According to r2SCAN+rVV10, a neutral Ne interstitial in BaNi3Zn2 (space group P6/mmm) (36-atom cell) has a density of states within about 0.4 eV of the Fermi energy of 0.461 states/eV per atom.
According to DFT (PBEsol), a Hg substitutional on Cu in rhombohedral perovskite LaCuO₃ (substituted fraction x = 1/8) has a density of states within about 0.4 eV of the Fermi energy of 0.274 states/eV per atom.
According to BEEF-vdW, a Sb substitutional on Si in Ag₂CuSiS₄ (space group I4̄) (substituted fraction x = 1/4) has a substitutional energy of 1.5 eV.
At the DFT (LDA) level, Ta₄W₄Mo₃ (space group C2/m) (remark: doubtful: it includes the strain energy of another functional's geometry) shows a formation energy of -0.1 eV/atom.